We ran DFT-PBEsol on the (001) facet of NaScSi2O6 pyroxene (7.7 Å thick) and found that its average nearest-neighbour interatomic distance is 1.714 Å, its extent of the slab's atomic coordinates along the surface normal is 7.540 Å and its separation of the closest pair of atoms is 1.562 Å.
We ran DFT (LDA) on the (0001) facet of beta-germanium nitride (4.6 Å thick) (remark: doubtful: it includes the strain energy of another functional's geometry) and found that its E_surf is 2.5 J m⁻².
When a (100)-oriented film of ordered Sn0.5Si0.5O2 (thickness ≈ 9 Å, indices referred to the ordered cell, Se substituted for the outermost O) is calculated with WC, the ionization energy is 5.0 eV.
We ran B3LYP on ScInO3 [#164] and found that its calculated band-gap energy is 2.2 eV.
We ran PBEsol+SOC on the (110) facet of MoGeSi [#107] (11.5 Å thick) and found that its electronic density of states near the Fermi level (within about 0.2 eV) is 0.536 states/eV per atom.
When the C_N defect in ZrMoN2 [#187] (1 in every 18 substituted) is calculated with r²SCAN+D3(BJ), the electronic density of states near the Fermi level (within about 0.4 eV) is 0.428 states/eV per atom.
When the neutral V_Ga defect (site 3 of 3) in Ga3Al3P5As [#156] (36 atoms/cell) is calculated with WC (remark: doubtful), the total spin magnetic moment of the cell is 0.000 μ_B and the maximum spin magnetic moment on a single atom is 0.000 μ_B.
We ran DFT-PBEsol on the (010) facet of ordered Mg0.5Zn0.5O [#26] (11.2 Å thick) and found that its E_surf is 1.3 J m⁻².
We ran DFT-PBEsol on the F_N defect (next to 4 Ta and 2 W) in TaWN2 [#25] (6.25% F doping) and found that its electronic density of states near the Fermi level (within about 0.4 eV) is 0.396 states/eV per atom.
We ran PBE+D3(BJ) on a sheet of MoReS3Se [Pm] (1 layer) (remark: doubtful) and found that its work function Φ is 4.5 eV.
When the (110) facet of MgPb4SnS6 [#10] (10.8 Å thick) is calculated with hybrid DFT (HSE06), the ionization energy is 5.0 eV.
We ran PBE+D3(BJ) on the P_S defect (next to 3 Ta) in TaMoS2Se2 [#156] (1 in every 8 substituted) and found that its electronic density of states near the Fermi level (within about 0.4 eV) is 0.363 states/eV per atom.
When the (100) facet of FeCoB2 [#119] (4.4 Å thick) is calculated with DFT (r2SCAN), the net spin moment is 0.7 Bohr magnetons per atom.
We ran DFT-PBE on the Nb_Zr defect (site 2 of 2) in ordered Hf0.25Zr0.75O2 [#25] (1 in every 12 substituted) and found that its cell parameter a is 3.616 Å, its cell parameter along the b axis is 7.228 Å, its unit-cell parameter c is 5.273 Å, its mean distance between the dopant and its 4 nearest neighbours is 2.004 Å and its atomic volume change ΔΩ/Ω_0 is -0.206 %.
We ran DFT-PBE on the (11-20) facet of TaWMo [#156] (9.1 Å thick) and found that its E_surf is 2.9 J m⁻².
We ran EAM (force field) on the (100) facet of D0a MoNi3 (8.4 Å thick) and found that its E_surf is 1.7 J m⁻².
We ran DFT (LDA) on a 2D sheet of ordered WSe1.5S0.5 [#8] (layer count 2) (remark: doubtful) and found that its ionization energy is 5.3 eV.
We ran PW91 on the (110) facet of ordered GaP0.5As0.5 [#26] (6.9 Å thick) (remark: doubtful: it includes the strain energy of another functional's geometry) and found that its E_surf is 0.5 J m⁻².
When the (010) facet of Sn2Ge4Se3Te3 [#8] (18.8 Å thick) is calculated with DFT-PBEsol, the E_vac − E_CBM is 4.2 eV.
When the neutral V_As defect (site 2 of 2) in ordered AlP0.25As0.75 [#38] (32-atom supercell, elemental reference states) is calculated with DFT (LDA) (remark: doubtful: it includes the strain energy of another functional's geometry), the formation enthalpy is 4.3 eV.
We ran DFT (r2SCAN) on the (100) facet of ThCu2Si2 [#139] (8.2 Å thick) and found that its calculated band-gap energy is 0.0 eV.
When titanium orthosilicate [#4] is calculated with RPBE, the calculated E_g (direct) is 3.990 eV.
We ran DFT (LDA) on the Bi_Nb defect in NbWS3Se [#156] (1 in every 4 substituted) and found that its electronic density of states near the Fermi level (within about 0.4 eV) is 0.285 states/eV per atom.
When a neutral Fe vacancy in Co2FeAl [Fm-3m] (32-atom cell, from the pure elements) is calculated with DFT-PBEsol, the formation enthalpy is 2.7 eV.
We ran PET-OMat-S (machine-learned potential) on Ga6P2NAs3 [#157] and found that its Voigt–Reuss–Hill shear modulus is 45.70 GPa, its aggregate Young's modulus Y (VRH) is 113.6 GPa, its highest zone-center phonon frequency of the computed cell is 506.4 cm^-1 and its Ga2PAs–Ga2NAs mixing energy (P3m1 endmembers as reference) is -26.21 meV/atom.
We ran DFT-PBE on LaFe2Si2 [I4/mmm] and found that its calculated band-gap energy is 0.0 eV.
When the neutral V_Ga defect in a sheet of gallium(II) sulfide (36 atoms/cell) is calculated with DFT-PBE (remark: doubtful), the work function Φ is 5.8 eV.
We ran DFT-PBE on the (100) surface of LaNi2B2C [I4/mmm] (7.6 Å film) and found that its work function Φ is 3.7 eV.
When Ta2NbN3 [#190] is calculated with DFT-PBE, the electronic density of states near the Fermi level (within about 0.4 eV) is 0.117 states/eV per atom, the Voigt–Reuss–Hill shear modulus is 178.8 GPa, the aggregate Young's modulus Y (VRH) is 447.1 GPa, the single-crystal elastic constant C11 is 516.2 GPa, the single-crystal elastic constant C12 is 208.0 GPa and the single-crystal elastic constant C13 is 150.1 GPa.
We ran DFT-PBE on a neutral Hg-on-Se antisite (next to 4 Hg) in CdHg2Se3 [P3m1] (24-atom cell, from the pure elements) and found that its formation enthalpy is 1.5 eV.
When the (11-20) facet of wurtzite mercury selenide (4.3 Å thick) is calculated with DFT-PBEsol, the ionization energy is 5.5 eV. When HgSe (F-43m) is measured, the ionisation energy is 5.8 eV (photoelectric threshold).
When SnGe2SiO8 [P-1] is calculated with WC, the hole conductivity effective mass (directional harmonic mean) is 1.461 mₑ and the Ge3SiO8–Sn3SiO8 mixing energy (C2/m endmembers as reference) is 28.40 meV/atom.